Computed values

- m-hafnia, tungsten at an interstitial site, M_tot = 0 μ_B at q = 0, M_tot = 1 μ_B at q = -1: DFT-r2SCAN (remark: the spin is unsure; a lower electronic state was found; the host also self-traps holes; such energies were too low in their lab check) photon energy of vertical emission on hole capture at charge -1, if radiative 3.25 eV